## (001)-(2×1) surface of Ge, clean away from the reaction site, reaction CH3* → CH2* + H* (decomposition of an adsorbed fragment; the group's H moves to a surface Ge atom that is bonded to its site, and its C atom bonds to a surface Ge atom that is bonded to its site) at neighbouring atoms of two dimers in one row (Ge-CH3 and Ge-H), 2.56 nm² surface cell
transition-state theory on RPBE//r2SCAN+rVV10 results
remark: r2SCAN+rVV10 missed its lab check on barriers
base-10 logarithm of the barrier-crossing rate constant in s⁻¹ at 300 °C: -3.5
base-10 logarithm of the barrier-crossing rate constant in s⁻¹ at 400 °C: -1.1
base-10 logarithm of the barrier-crossing rate constant in s⁻¹ at 500 °C: 0.6